| formula | space group | system | theory | remark | work function [eV] |
|---|---|---|---|---|---|
| Rh4Co5(110) slab | No. 139 | 10.8 Å film | r2SCAN | doubtful | 4.68 |
| Sc2MnRh3 | Cmmm | (010) surface, 13.1 Å film | r2SCAN | - | 3.99 |
| Ni3Sb2As2(010) slab | No. 14 | 15.9 Å film | r2SCAN | - | 4.78 |
| Ti5Ru4Pd(110) slab | No. 123 | 8.7 Å film | EV93 | - | 3.86 |
| SbTeSe(100) slab | No. 12 | 18.8 Å film | HSE12s | doubtful | 5.63 |
| Ti2HfMoC4 | C2/m | (010) surface, 7.7 Å film | PBEsol | - | 3.85 |
| ZrInSn(001) slab | No. 63 | 10.4 Å film | v2-sregTM | - | 4.13 |
| Ba2PtAuAl4 | - | slab model of the (010) surface, about 8 Å thick (on the ordered crystal's own axes), with Ga for the outermost Al | HISS+SOC | - | 3.78 |
| Ti3Al7(110) slab | No. 12 | 15.0 Å film | HSE06 | - | 3.99 |
| WFe2Al(110) slab | No. 123 | 16.1 Å film | r2SCAN | - | 4.81 |
| Zr3As2 | - | slab model of the (001) surface, about 10 Å thick, with Ti for the outermost Zr | r2SCAN | doubtful | 3.79 |
| Ag3Sn(0001) slab | No. 194 | 7.1 Å film | LDA | doubtful: the k-mesh, or the interpolation on it, may be too coarse | 4.76 |
| Co2PdNi(100) slab | No. 119 | 5.4 Å film | r2SCAN | - | 4.61 |
| Zr8N3O2 | C2/m | (100) surface, 15.6 Å film | r2SCAN | - | 4.27 |
| MoPt5(10-10) slab | No. 189 | 16.6 Å film | BEEF-vdW | - | 5.51 |
| Co3Ag2Al(100) slab | No. 12 | 16.2 Å film | WC | doubtful: the cells may differ in a second way, such as a distortion that only some of them made, so their differences needn't come from the stated change | 3.98 |